According to PBE, hexagonal Al3Si in P63/mmc has a formation energy of 0.12 eV per atom. According to MACE-MPA-0 (machine-learned potential), monoclinic NbOI2 (niobium oxide diiodide) in C2 (remark: doubtful: it includes the strain energy of another functional's geometry) has a formation energy of -1.44 eV per atom. According to r2SCAN, tetragonal BaSrHf2O6 in P4/mmm (remark: doubtful) has a formation energy of -3.63 eV per atom. At the MACE-MPA-0 (machine-learned potential) level, monoclinic MnFe2Co in P2/m shows a formation energy of 0.04 eV per atom.